Calculated properties

## the reaction Mo((CH3)3CN)2(N(CH3)2)2* → Mo((CH3)3CN)2(N(CH3)2)* + N(CH3)2* on Mo(110) precovered with 4.6 O per nm², 1.75 nm² cell
harmonic transition-state theory on RPBE//rev-vdW-DF2 results
remark: may be too fast, as any rise to the separated fragments isn't counted; the reactant is unbound in this method, so this means little
lg(k_fwd/s⁻¹) at 200 °C: 8.0
lg(k_fwd/s⁻¹) at 300 °C: 9.0
lg(k_fwd/s⁻¹) at 400 °C: 9.6

## CH₃C(CH)CHC(C)CH₂* + O* → CH₃C(C)CHC(C)CH₂* + OH* step on the (10-15) surface of Ru
harmonic transition-state theory on RPBE//rev-vdW-DF2 results
remark: a much lower path may exist
200 °C forward rate constant per site at unit coverages, log10(k/s⁻¹): -10.0
300 °C forward rate constant per site at unit coverages, log10(k/s⁻¹): -6.0
400 °C forward rate constant per site at unit coverages, log10(k/s⁻¹): -3.1
log10 of the reverse rate constant in s⁻¹ at 300 °C, per site at unit coverages: -9.4